H3O⁺-assisted cleavage of the Ge–O bond by HF in water for the Ge(OGeH3)2(OH)-OGeH3 cluster model of GeO2, associative route in 1 M pre-associated etchant with 3 extra explicit solvent waters
functional: ωB97M-V/SMD//B3LYP-D4
remark: this method missed its lab check
Gibbs energy barrier at 25 °C (largest rise from the reactants or any minimum reached first): 29.9 kJ/mol
log10 of the Eyring rate per bond in s⁻¹ (25 °C, 1 mol/L of preassociated etchant): 7.5